Q: What does r2SCAN+rVV10 give for the reaction Mg-O + NH3 → Mg-NH2 + H-O of one molecule with one Mg-O bond in a-MgSiO3 (single 1.97 Å bond chosen for a low TS, attacked Mg in MgO_4 coordination, leaving O in OSi_1Mg_2 coordination with angles of 91° and 141° to the bond, in the product) (remark: a learned potential made the glass; other bonds change too; the attacked bond doesn't fully break)?
A: The distance from the attacked Mg to the leaving O is 2.08 Å, the distance from the attacked Mg to the molecule's N is 1.99 Å, the distance from the molecule's N to the transferred H is 4.03 Å and the distance from the leaving O to the transferred H is 0.97 Å.